DFT results

At the r²SCAN level, InSnY2 (P2_1/m, No. 11) shows an interband ε2 (3 eV) of 12 and an interband ε2 (5 eV) of 11. According to r2SCAN+rVV10, BiCuHf (I4/mmm, No. 139) has an interband ε2 (0.5 eV) of 42, an interband ε2 (0.75 eV) of 26, an interband ε2 (1 eV) of 44, an interband ε2 (1.25 eV) of 39, an interband ε2 (1.5 eV) of 34 and an interband ε2 (2 eV) of 21. According to r²SCAN, As4Ga3Zn (I-42m, No. 121) has an interband ε2 (0.5 eV) of 2.1, an interband ε2 (0.75 eV) of 6.4, an interband ε2 (1 eV) of 7.5, an interband ε2 (1.25 eV) of 6.3, an interband ε2 (1.5 eV) of 3.1 and an interband ε2 (2 eV) of 1.3. At the r²SCAN level, YPd2Au3 (Imm2) shows an interband ε2 (3 eV) of 11 and an interband ε2 (5 eV) of 7.5. According to r²SCAN, Ag7InSb2Zn2 (Cmmm, No. 65) has an interband ε2 (3 eV) of 10 and an interband ε2 (5 eV) of 4.5. At the r²SCAN level, FeGeMnTi (F-43m, No. 216) shows an interband ε2 (3 eV) of 16 and an interband ε2 (5 eV) of 10. At the r²SCAN level, Y2SiP (Cmcm) shows an interband ε2 (0.5 eV) of 17, an interband ε2 (0.75 eV) of 13, an interband ε2 (1 eV) of 11, an interband ε2 (1.25 eV) of 12, an interband ε2 (1.5 eV) of 13 and an interband ε2 (2 eV) of 10. According to r²SCAN, LiCa2Rh3 (R-3m) has an interband ε2 (3 eV) of 13 and an interband ε2 (5 eV) of 5.7. According to r²SCAN, InPt9Ta2 (P4/mmm, No. 123) has an interband ε2 (3 eV) of 28 and an interband ε2 (5 eV) of 8.5. At the r²SCAN level, Au4HfTi (P4/mmm, No. 123) shows an interband ε2 (3 eV) of 13 and an interband ε2 (5 eV) of 16. According to r²SCAN, face-centered cubic K has an interband ε2 (0.5 eV) of 0.00, an interband ε2 (0.75 eV) of 0.00, an interband ε2 (1 eV) of 0.00, an interband ε2 (1.25 eV) of 0.01, an interband ε2 (1.5 eV) of 0.02 and an interband ε2 (2 eV) of 0.04. According to r²SCAN, KS2Yb (R-3m, No. 166) has an interband ε2 (0.5 eV) of 0.80, an interband ε2 (0.75 eV) of 4.7, an interband ε2 (1 eV) of 2.5, an interband ε2 (1.25 eV) of 1.4, an interband ε2 (1.5 eV) of 1.2 and an interband ε2 (2 eV) of 0.81. At the r²SCAN level, Ag7Ga (Fm-3m, No. 225) shows an interband ε2 (3 eV) of 2.1 and an interband ε2 (5 eV) of 4.0. At the r²SCAN level, Ga3Pd2Sr (Cmcm, No. 63) shows an interband ε2 (0.5 eV) of 69, an interband ε2 (0.75 eV) of 44, an interband ε2 (1 eV) of 20, an interband ε2 (1.25 eV) of 15, an interband ε2 (1.5 eV) of 16 and an interband ε2 (2 eV) of 19. According to r2SCAN+rVV10, K3La2S6Th (C2/m, No. 12) has an interband ε2 (0.5 eV) of 0.87, an interband ε2 (0.75 eV) of 0.78, an interband ε2 (1 eV) of 1.2, an interband ε2 (1.25 eV) of 0.95, an interband ε2 (1.5 eV) of 0.61 and an interband ε2 (2 eV) of 1.6. According to r²SCAN, CaGe3Ni (Cmmm, No. 65) has an interband ε2 (0.5 eV) of 47, an interband ε2 (0.75 eV) of 26, an interband ε2 (1 eV) of 23, an interband ε2 (1.25 eV) of 19, an interband ε2 (1.5 eV) of 16 and an interband ε2 (2 eV) of 14.